witherite (barium carbonate) in Pnma by vdW-DF2 => lattice constant a 6.562 Å, lattice constant b 5.432 Å, lattice constant c 9.077 Å [measured: a = 5.31 Å (oP20, on the paper's own axes)]